SCAN predicts that GaSbPAs [R3m, No. 160] (lattice fixed to that of GaAlPAs) has a DOS near EF (about ±0.2 eV) of 0.473 states/eV per atom and a Fermi velocity averaged over the Fermi surface of 7.927 10⁵ m/s.